We ran r2SCAN meta-GGA on LiMnAuAl [F-43m, cubic] and found that its mass density is 8.03 g/cm³, its ΔE vs. competing phases is 60 meV atom⁻¹, its crystal binding energy relative to isolated atoms is 3.35 eV/atom and its electronic density of states at the Fermi level N(EF) is 0.18 per eV per atom.